Relaxed structures from a DFT study of a Ge vacancy near the interface of SiO2 on Si0.5Ge0.5(001) strained to Si

They can include metastable forms and reference structures, such as a clean host or a free molecule. Learned potentials proposed many of the starting structures, and made any amorphous part.

A periodic cell (Ge43H6O69Si89, charge +2), relaxed in HSE06:
207
Lattice="10.8886 0 0 0 10.8886 0 0.5626 0.159 30.5215" pbc="T T T"
O 3.124 8.108 0.026
O 8.399 2.876 0.406
Si 1.864 7.144 0.435
Si 1.422 1.061 0.614
Si 4.41 4.205 0.588
Si 4.166 9.248 0.605
Si 7.343 1.662 0.761
Si 9.14 9.135 0.79
Si 9.554 3.869 1.037
Si 7.87 7.162 1.215
Ge 0.412 8.598 1.678
Si 2.798 5.429 1.845
Ge 5.75 2.887 2.041
Ge 5.768 8.079 1.96
Si 2.93 10.781 1.974
Ge 0.252 2.511 2.076
Si 8.287 10.884 2.115
Si 8.794 5.481 2.674
Ge 4.225 1.438 3.327
Si 1.501 4.08 3.317
Ge 4.221 6.733 3.302
Si 6.872 9.578 3.436
Ge 9.67 1.285 3.537
Si 1.547 9.565 3.493
Si 7.071 4.146 3.594
Ge 10.687 5.394 4.487
Si 2.864 8.099 4.741
Si 2.84 2.784 4.781
Si 8.29 2.67 4.905
Ge 5.516 5.4 4.863
Si 8.147 8.322 4.944
Ge 0.133 10.809 4.935
Ge 5.475 10.887 4.868
Ge 1.326 6.765 6.015
Ge 1.523 1.392 6.22
Si 4.129 4.072 6.243
Si 9.602 4.071 6.206
Ge 6.914 6.803 6.238
Si 4.1 9.487 6.203
Ge 6.902 1.335 6.271
Si 9.596 9.504 6.297
Si 2.7 5.412 7.535
Ge 11.003 2.763 7.634
Si 8.26 5.39 7.621
Ge 10.984 8.132 7.625
Si 2.801 10.85 7.624
Ge 5.528 2.762 7.658
Ge 5.501 8.228 7.661
Si 8.224 10.854 7.681
Ge 4.141 1.339 9.017
Ge 9.587 1.366 9.048
Si 1.492 4.074 9.04
Ge 9.599 6.747 9.032
Ge 4.077 6.78 8.991
Si 1.467 9.508 9.016
Si 6.93 4.083 9.05
Si 6.907 9.521 9.073
Si 2.835 2.735 10.435
Ge 5.509 5.407 10.428
Si 8.251 8.142 10.407
Si 2.793 8.202 10.438
Ge 10.972 10.833 10.447
Si 8.248 2.752 10.473
Ge 10.988 5.37 10.457
Ge 5.506 10.884 10.464
Ge 1.509 1.339 11.835
Ge 1.493 6.77 11.845
Ge 6.926 6.793 11.848
Si 9.55 9.472 11.805
Si 4.114 9.551 11.847
Ge 6.871 1.396 11.881
Si 4.167 4.056 11.854
Si 9.61 4.057 11.879
Si 2.868 5.403 13.248
Ge 10.912 8.115 13.209
Ge 5.527 8.229 13.198
Si 8.174 10.786 13.169
Ge 11.016 2.71 13.254
Si 8.274 5.402 13.27
Si 2.813 10.875 13.313
Ge 5.506 2.788 13.373
Ge 9.557 1.231 14.496
Si 1.546 4.061 14.631
Ge 4.221 6.833 14.632
Si 1.42 9.432 14.559
Si 6.968 4.14 14.741
Ge 9.579 6.769 14.744
Si 6.863 9.524 14.663
Ge 4.12 1.375 14.817
Si 8.326 2.647 15.949
Si 10.888 10.709 15.86
Si 2.766 8.159 15.975
Ge 11.081 5.373 16.059
Ge 5.776 5.704 16.129
Si 8.204 8.218 16.074
Si 2.97 2.985 16.205
Ge 5.569 10.868 16.175
O 1.024 0.876 16.569
Si 10.031 3.601 17.218
Si 7.27 1.158 17.412
Si 4.185 4.582 17.356
Si 1.78 6.563 17.382
Si 3.943 9.585 17.381
Si 9.385 9.735 17.355
Si 0.753 1.996 17.71
O 2.244 2.648 17.682
Ge 6.907 7.167 17.793
O 3.016 5.614 17.883
O 8.367 10.918 17.881
H 3.019 10.547 18.037
O 4.973 3.951 18.625
H 9.59 4.021 18.557
O 6.764 2.002 18.706
O 1.053 7.185 18.689
O 9.944 8.928 18.661
Si 5.314 8.55 18.924
O 11.17 1.222 19.04
Si 6.28 3.389 19.387
O 7.505 4.46 19.405
Si 10.593 7.655 19.437
O 9.557 6.399 19.477
Si 7.985 5.998 19.676
O 5.929 9.838 19.748
O 4.753 7.52 20.073
Si 10.914 1.243 20.634
O 5.818 3.103 20.888
O 11.013 8.149 20.912
O 9.33 1.193 21.013
O 0.679 2.603 21.166
Si 5.649 10.402 21.25
O 0.696 10.777 21.227
O 4.65 0.775 21.293
O 7.724 6.273 21.263
O 3.253 2.943 21.58
Si 4.572 7.668 21.683
Si 4.714 2.32 21.765
O 1.608 4.962 21.901
Si 10.927 9.446 21.874
O 7.046 10.898 21.862
O 3.051 7.263 22.035
Si 8.599 0.27 22.137
Si 1.771 3.344 22.084
O 4.947 9.196 22.079
O 9.357 9.732 22.159
O 5.532 6.683 22.518
Si 7.016 6.091 22.715
Si 2.325 6.065 22.836
O 6.951 4.547 23.206
O 5.242 2.476 23.287
O 0.79 9.155 23.262
O 8.754 0.993 23.569
O 1.458 2.85 23.589
O 3.442 5.238 23.666
O 1.306 6.677 23.921
O 7.752 6.936 23.887
Si 6.184 3.468 24.147
H 1.863 3.298 24.331
Si 0.673 8.063 24.437
O 10.037 7.78 24.805
Si 8.125 1.227 25.025
O 7.214 2.562 25.004
O 5.263 4.273 25.213
Si 3.908 5.138 25.193
Si 8.614 7.206 25.222
O 7.253 10.802 25.441
O 1.422 8.612 25.743
O 4.155 6.604 25.813
O 2.681 4.374 25.948
O 8.78 5.8 26.038
O 9.348 1.453 26.072
O 7.961 8.334 26.199
O 5.473 8.902 26.283
Si 6.946 9.569 26.441
H 2.806 10.626 26.432
O 0.82 2.647 26.723
Si 4.599 7.691 26.92
Si 2.157 9.408 26.925
Si 10.205 2.221 27.189
Si 2.075 3.551 27.188
Si 9.056 5.197 27.508
O 9.432 3.609 27.57
O 3.277 8.39 27.551
O 3.259 2.628 27.78
O 7.05 10.218 27.941
O 5.439 4.181 27.95
O 5.472 6.87 28.03
O 10.315 6.028 28.145
O 1.055 9.844 28.051
O 5.487 1.491 28.299
O 10.412 1.152 28.429
O 1.629 4.564 28.363
O 7.717 5.444 28.388
Si 4.674 2.866 28.508
Si 6.123 5.505 28.601
Si 6.335 0.307 28.999
Si 0.636 5.575 29.113
Si 11.016 10.672 29.063
O 1.56 6.793 29.674
O 9.875 9.689 29.717
O 7.428 1.066 29.926
O 5.345 10.288 29.916
H 2.542 2.016 30.045
O 4.433 3.196 30.092
O 5.813 5.444 30.207
O 10.841 4.856 30.378
H 8.369 6.623 30.429
O 0.995 10.998 30.422

A periodic cell (Ge43H6O69Si89, charge -2), relaxed in HSE06:
207
Lattice="10.8886 0 0 0 10.8886 0 0.5626 0.159 30.5215" pbc="T T T"
O 2.903 8.161 0.125
O 8.357 2.615 0.263
Si 1.744 7.083 0.611
Si 4.437 4.144 0.68
Si 3.968 9.301 0.671
Si 1.355 1.227 0.785
Si 7.289 1.492 0.827
Si 9.42 3.724 0.875
Si 7.619 7.284 0.943
Si 9.224 9.061 0.895
Si 2.805 5.385 1.885
Ge 5.657 8.179 1.985
Ge 5.738 2.784 2.113
Ge 0.2 8.092 2.094
Si 2.809 10.829 2.076
Ge 0.119 2.644 2.218
Si 8.438 5.419 2.162
Si 8.321 10.805 2.2
Ge 4.143 1.447 3.409
Si 1.275 4.369 3.406
Ge 4.178 6.768 3.353
Si 1.525 9.486 3.514
Si 6.959 9.463 3.532
Ge 9.619 1.306 3.635
Si 7.055 4.116 3.564
Ge 10.194 6.295 3.619
Si 2.714 2.928 4.813
Si 8.49 7.999 4.837
Ge 5.553 5.427 4.851
Si 2.812 8.073 4.87
Ge 0.145 10.79 4.95
Ge 5.531 10.879 4.901
Si 8.391 2.826 4.997
Ge 1.26 6.523 5.995
Si 9.834 4.342 6.085
Ge 1.503 1.419 6.245
Ge 6.974 1.392 6.25
Si 4.126 9.482 6.217
Si 4.142 4.123 6.258
Ge 6.995 6.791 6.256
Si 9.635 9.441 6.307
Ge 5.558 2.773 7.639
Ge 10.971 2.843 7.6
Si 8.33 5.335 7.599
Si 2.774 5.483 7.594
Ge 0.215 8.091 7.599
Ge 5.572 8.211 7.632
Si 8.282 10.847 7.647
Si 2.821 10.86 7.617
Ge 4.163 1.36 9.007
Ge 9.629 1.381 9.028
Si 1.537 4.081 9.025
Si 6.969 4.093 9.047
Ge 4.162 6.803 9.031
Ge 9.629 6.769 9
Si 1.49 9.512 9.022
Si 6.944 9.537 9.057
Si 2.863 2.748 10.433
Ge 5.574 5.416 10.446
Ge 11.015 5.382 10.425
Si 2.843 8.22 10.439
Si 8.293 8.156 10.39
Ge 11.005 10.846 10.44
Ge 5.539 10.891 10.438
Si 8.279 2.747 10.459
Ge 1.544 1.346 11.835
Ge 1.523 6.777 11.825
Si 9.583 9.486 11.799
Si 4.152 9.574 11.848
Ge 6.901 1.396 11.874
Si 4.201 4.071 11.852
Si 9.645 4.067 11.86
Ge 6.986 6.803 11.852
Ge 11.05 2.725 13.239
Si 2.891 5.411 13.239
Ge 10.946 8.121 13.195
Ge 5.569 8.241 13.182
Si 8.21 10.794 13.169
Si 8.325 5.407 13.269
Si 2.846 10.886 13.314
Ge 5.537 2.791 13.361
Ge 9.598 1.245 14.493
Si 1.573 4.069 14.63
Ge 4.248 6.85 14.611
Si 1.445 9.443 14.553
Si 7.003 4.141 14.724
Ge 9.622 6.777 14.74
Si 6.894 9.53 14.66
Ge 4.15 1.39 14.818
Si 8.352 2.65 15.946
Si 10.915 10.711 15.858
Si 2.786 8.163 15.966
Ge 11.113 5.38 16.066
Ge 5.799 5.703 16.104
Si 8.233 8.218 16.069
Si 2.993 2.992 16.203
Ge 5.6 10.877 16.171
O 1.048 0.838 16.637
Si 10.056 3.605 17.216
Si 4.212 4.592 17.336
Si 9.407 9.734 17.342
Si 7.303 1.156 17.404
Si 1.815 6.564 17.376
Si 3.971 9.585 17.366
Si 0.778 2.006 17.718
O 2.267 2.656 17.696
Ge 6.923 7.163 17.776
O 3.055 5.626 17.904
O 8.4 10.921 17.903
H 3.066 10.531 18.075
O 5.003 3.959 18.618
H 9.629 4.003 18.571
O 6.801 2 18.716
O 1.09 7.184 18.702
O 9.977 8.938 18.669
Si 5.329 8.535 18.901
O 11.207 1.273 19.088
Si 6.306 3.391 19.369
O 7.529 4.462 19.434
Si 10.623 7.657 19.422
O 9.582 6.404 19.483
Si 8 6.014 19.656
O 5.93 9.824 19.754
O 4.759 7.519 20.073
Si 10.916 1.251 20.663
O 5.824 3.095 20.871
O 11.045 8.14 20.91
O 9.328 1.182 21.03
Si 5.639 10.392 21.241
O 4.646 0.772 21.301
O 0.655 2.598 21.263
O 7.747 6.297 21.254
O 0.691 10.776 21.252
O 3.249 2.946 21.554
Si 4.715 2.327 21.744
Si 4.581 7.66 21.676
Si 10.927 9.428 21.872
O 7.037 10.884 21.86
O 1.601 4.955 21.967
O 3.063 7.246 22.041
Si 8.592 0.236 22.131
Si 1.787 3.336 22.13
O 4.934 9.193 22.082
O 9.346 9.695 22.121
O 5.552 6.684 22.512
Si 7.041 6.096 22.7
Si 2.346 6.065 22.876
O 6.986 4.54 23.165
O 5.23 2.505 23.269
O 0.773 9.147 23.271
O 8.749 0.913 23.579
O 1.551 2.819 23.636
O 3.478 5.235 23.673
O 7.767 6.933 23.881
O 1.353 6.703 23.968
Si 6.213 3.473 24.118
H 1.981 3.245 24.382
Si 0.68 8.08 24.475
O 10.044 7.76 24.811
O 7.225 2.532 24.947
Si 8.114 1.184 25.032
O 5.335 4.306 25.188
Si 3.929 5.085 25.208
Si 8.612 7.199 25.238
O 7.213 10.786 25.468
O 1.406 8.672 25.765
O 2.746 4.188 25.867
O 4.082 6.539 25.87
O 9.353 1.44 26.029
O 8.769 5.796 26.037
O 7.955 8.341 26.186
O 5.448 8.815 26.241
Si 6.893 9.536 26.463
H 2.859 10.611 26.453
O 0.802 2.632 26.747
Si 4.567 7.642 26.956
Si 2.159 9.433 26.98
Si 10.18 2.196 27.194
Si 2.073 3.528 27.191
O 9.392 3.587 27.502
Si 9.025 5.173 27.519
O 3.256 8.369 27.562
O 3.202 2.605 27.871
O 5.358 4.157 27.941
O 5.449 6.831 28.047
O 6.93 10.15 27.96
O 1.08 9.911 28.078
O 1.664 4.726 28.17
O 10.259 6.011 28.171
O 5.46 1.458 28.281
O 7.655 5.371 28.34
O 10.324 1.107 28.384
Si 4.649 2.826 28.562
Si 6.074 5.45 28.636
Si 6.191 0.219 29.049
Si 0.611 5.517 29.113
Si 11.042 10.729 29.136
O 1.438 6.708 29.811
O 9.998 9.694 29.816
O 5.104 10.225 29.848
O 7.278 0.868 30.028
H 8.007 7.106 30.03
O 4.5 3.141 30.131
O 10.854 4.473 30.138
O 5.806 5.381 30.226
O 1.027 0.388 30.355
H 2.563 2.3 30.367

A periodic cell (Ge43H6O69Si89, charge -4), relaxed in HSE06:
207
Lattice="10.8886 0 0 0 10.8886 0 0.5626 0.159 30.5215" pbc="T T T"
O 2.882 8.136 0.175
O 8.392 2.656 0.327
Si 4.429 4.149 0.722
Si 1.721 7.064 0.696
Si 3.952 9.286 0.72
Si 1.357 1.24 0.823
Si 7.3 1.532 0.861
Si 9.457 3.768 0.948
Si 7.564 7.332 0.873
Si 9.189 9.089 0.852
Si 2.828 5.366 1.955
Ge 5.635 8.178 2.023
Ge 5.737 2.783 2.144
Si 8.388 5.501 2.132
Ge 0.162 8.207 2.077
Si 2.801 10.815 2.104
Si 8.289 10.804 2.206
Ge 0.146 2.654 2.28
Ge 4.214 1.351 3.428
Ge 4.143 6.801 3.422
Si 1.51 4.173 3.542
Ge 9.628 1.276 3.633
Si 7.046 4.161 3.558
Ge 9.845 6.722 3.619
Si 1.552 9.46 3.573
Si 6.875 9.53 3.557
Si 2.89 2.768 4.816
Si 8.342 8.18 4.832
Si 8.381 2.811 4.948
Ge 5.526 5.418 4.881
Si 2.601 7.871 4.996
Ge 0.136 10.768 4.976
Ge 5.483 10.83 4.955
Ge 0.665 5.798 5.265
Ge 1.546 1.369 6.25
Si 9.803 4.197 6.198
Si 4.031 9.382 6.194
Ge 6.973 1.389 6.251
Si 4.128 4.105 6.306
Ge 6.979 6.811 6.25
Si 9.651 9.414 6.358
Si 2.616 5.566 7.397
Ge 0.402 7.941 7.362
Si 8.354 5.396 7.615
Ge 5.519 8.178 7.638
Si 2.816 10.794 7.636
Si 8.286 10.838 7.642
Ge 0.156 2.776 7.66
Ge 5.582 2.776 7.65
Ge 9.729 6.843 8.935
Ge 4.168 1.339 8.99
Ge 9.64 1.342 9.044
Si 1.616 4.118 8.982
Si 6.997 4.1 9.041
Ge 4.087 6.71 8.963
Si 1.424 9.441 8.975
Si 6.928 9.517 9.035
Si 8.318 8.147 10.348
Si 2.874 2.744 10.414
Si 8.307 2.748 10.45
Ge 5.575 5.421 10.422
Ge 11.033 5.374 10.376
Si 2.832 8.191 10.384
Ge 11.028 10.812 10.443
Ge 5.539 10.873 10.43
Ge 1.56 1.339 11.822
Si 4.219 4.06 11.834
Si 9.671 4.075 11.841
Ge 1.53 6.763 11.801
Ge 7.006 6.8 11.82
Si 4.139 9.546 11.814
Si 9.582 9.474 11.788
Ge 6.912 1.389 11.853
Ge 11.071 2.727 13.224
Si 2.903 5.401 13.221
Si 8.337 5.408 13.248
Ge 10.954 8.11 13.179
Ge 5.578 8.236 13.155
Si 8.218 10.79 13.16
Ge 5.549 2.784 13.349
Si 2.856 10.865 13.297
Ge 9.617 1.241 14.479
Si 1.452 9.433 14.543
Si 1.587 4.069 14.625
Ge 4.257 6.848 14.593
Si 6.894 9.525 14.646
Si 7.019 4.135 14.705
Ge 9.632 6.771 14.731
Ge 4.158 1.381 14.804
Si 10.924 10.701 15.847
Si 8.365 2.644 15.932
Si 2.796 8.156 15.961
Ge 11.128 5.381 16.064
Ge 5.808 5.696 16.088
Si 8.239 8.214 16.057
Si 3.006 2.987 16.193
Ge 5.611 10.876 16.167
O 1.052 0.81 16.665
Si 10.067 3.601 17.204
Si 4.224 4.59 17.326
Si 9.41 9.729 17.326
Si 7.319 1.155 17.395
Si 1.83 6.558 17.374
Si 3.979 9.582 17.36
Si 0.787 2.007 17.709
O 2.279 2.648 17.694
Ge 6.927 7.161 17.768
O 3.071 5.622 17.916
O 8.414 10.92 17.911
H 3.083 10.518 18.097
O 5.016 3.961 18.62
H 9.642 3.987 18.566
O 6.826 2.004 18.719
O 1.107 7.177 18.712
O 9.986 8.938 18.666
Si 5.336 8.532 18.891
O 11.223 1.301 19.105
Si 6.322 3.394 19.362
Si 10.635 7.658 19.413
O 7.541 4.468 19.459
O 9.594 6.407 19.498
Si 8.005 6.027 19.655
O 5.935 9.822 19.761
O 4.764 7.526 20.082
Si 10.926 1.265 20.67
O 5.836 3.092 20.868
O 11.053 8.149 20.907
O 9.339 1.196 21.047
Si 5.648 10.393 21.241
O 4.655 0.774 21.316
O 0.664 2.603 21.297
O 7.763 6.314 21.266
O 0.699 10.787 21.258
O 3.262 2.951 21.564
Si 4.731 2.333 21.745
Si 4.591 7.667 21.679
Si 10.936 9.434 21.867
O 7.046 10.889 21.862
O 1.615 4.961 21.981
Si 8.6 0.243 22.138
Si 1.804 3.343 22.147
O 3.072 7.26 22.055
O 4.947 9.198 22.095
O 9.357 9.704 22.127
O 5.559 6.688 22.517
Si 7.053 6.112 22.706
Si 2.354 6.078 22.887
O 7.002 4.553 23.168
O 5.245 2.519 23.271
O 0.787 9.157 23.267
O 8.745 0.914 23.589
O 1.581 2.831 23.657
O 3.486 5.253 23.687
O 7.761 6.947 23.902
O 1.347 6.712 23.969
Si 6.225 3.489 24.121
H 1.998 3.265 24.407
Si 0.683 8.095 24.476
O 10.039 7.793 24.796
Si 8.122 1.198 25.046
O 7.234 2.548 24.95
O 5.349 4.326 25.187
Si 3.944 5.11 25.222
Si 8.616 7.228 25.253
O 7.218 10.808 25.494
O 1.41 8.68 25.766
O 2.763 4.219 25.882
O 4.104 6.569 25.866
O 9.372 1.468 26.021
O 8.795 5.834 26.056
O 7.964 8.373 26.198
O 5.458 8.834 26.276
H 2.867 10.61 26.449
Si 6.899 9.563 26.504
O 0.811 2.677 26.721
Si 4.572 7.656 26.982
Si 2.156 9.445 26.99
Si 10.197 2.234 27.188
Si 2.078 3.561 27.206
O 9.398 3.617 27.487
Si 9.032 5.201 27.544
O 3.249 8.376 27.567
O 3.195 2.626 27.88
O 5.355 4.155 27.949
O 6.938 10.178 27.991
O 5.44 6.827 28.062
O 1.066 9.936 28.062
O 1.655 4.759 28.17
O 10.257 6.028 28.214
O 5.428 1.446 28.299
O 7.645 5.376 28.331
O 10.353 1.159 28.375
Si 4.642 2.829 28.59
Si 6.069 5.444 28.663
Si 6.184 0.233 29.099
Si 11.047 10.77 29.139
Si 0.614 5.527 29.158
O 9.952 9.776 29.774
O 1.444 6.707 29.853
O 5.115 10.208 29.881
O 7.275 0.934 30.033
H 7.853 7.244 29.953
O 4.503 3.15 30.148
O 10.874 4.459 30.159
O 5.813 5.37 30.244
O 1.062 0.406 30.335
H 2.559 2.32 30.404
